BaLa₂HfO₆ (barium lanthanum hafnium oxide) (P4/mmm, no. 123) by r2SCAN (remark: doubtful: it includes the strain energy of another functional's geometry) => formation energy -2.6 eV atom⁻¹
ordered In₁.₅Ga₀.₅NAs (P3m1, no. 156) by PBE => formation energy 0.0 eV atom⁻¹
Sr₂HfPbO₆ (strontium hafnium lead oxide) (P4/m, no. 83) by PBEsol (remark: doubtful: it includes the strain energy of another functional's geometry) => formation energy -2.6 eV atom⁻¹
RbMgHBr₂ (Pmmm, no. 47) by LDA => formation energy -1.5 eV atom⁻¹
HfMoTi₂O₈ (hafnium molybdenum titanium oxide) (C2/m, no. 12) by PBEsol => formation energy -2.9 eV atom⁻¹
MgAl5 (P2/m) by MACE-MPA-0 (machine-learned potential) => formation energy 0.0 eV atom⁻¹
Pb3C5 (P3m1) by LDA (remark: doubtful: it includes the strain energy of another functional's geometry) => formation energy 1.5 eV atom⁻¹
AuInS₃ (gold indium sulfide) (C2/c, no. 15) by LDA (remark: doubtful: it includes the strain energy of another functional's geometry) => formation energy -0.3 eV atom⁻¹
BaMnAs (barium manganese arsenide) (P2₁2₁2₁, no. 19) by PBE => formation energy -0.5 eV atom⁻¹
CaCu5-type YCu₅ by PBEsol => formation energy -0.2 eV atom⁻¹
HfVB₂ (hafnium vanadium boride) (Pmn2₁, no. 31) by LDA (remark: doubtful: it includes the strain energy of another functional's geometry) => formation energy -0.7 eV atom⁻¹
PtCo₂Si₆ (platinum cobalt silicide) (Immm, no. 71) by PBE => formation energy -0.5 eV atom⁻¹